Simulation summary

Within HSE12s, the (100) face of Pt5Cu (C2/m, monoclinic) (11.6 Å thick film) (remark: doubtful: it includes the strain energy of another functional's geometry) is found to have a surface energy γ of 1.91 J m-2.